First-principles data

compound; case; method; remark; log10 of the first-order rate constant for reaction of the adsorbed species, in s⁻¹, at 250 °C
amorphous SiO2 film surface with an areal OH density of 4.1/nm²; "reaction O-H* + Ru(chd)(CO)3 → O-Ru(CO)3(chd·H)* (Ru(chd)(CO)3 = tricarbonyl(1,3-cyclohexadiene)ruthenium) at a full inhibitor layer of bis(dimethylamino)dimethylsilane (bound by SiMe2(NMe2)2 + H* → SiC4H12N* + C2H7N; 2.1 per nm²), 1.45 nm² supercell, gas pressure 10 Pa"; transition-state theory on rev-vdW-DF2//r2SCAN+rVV10; "not checked against measurements; from a constrained structure, not a true saddle; one patch of a glass that a learned potential made; the slab has a lower form; with estimated vibrations"; -31.8